Computed values

trirutile-type MgBi2O6, uniaxially strained by -1.5% along [110] | r2SCAN | V/N: 12.6 Å³/atom
monoclinic Ba2BiTaO6, uniaxially strained by +0.75% along [001] | LDA | V/N: 15.2 Å³/atom
CuFeBr2I2 [P1] | PBEsol | V/N: 31.3 Å³/atom
IrGa2O6 [Pnnm] | PBEsol | V/N: 10.8 Å³/atom
PtPd7 [Cmmm], uniaxially strained by -1.5% along [001] | EAM (force field) | V/N: 14.6 Å³/atom
BaSiO3 [P212121], at 3 GPa | rigid-ion Morse (force field) | V/N: 15.3 Å³/atom
TaMnSe5 [P21/m], uniaxially strained by -0.75% along [010] | rVV10 (remark: not the ground state) | V/N: 22.4 Å³/atom
Cu2CoAl4 [P4/mmm] | WC | V/N: 13.7 Å³/atom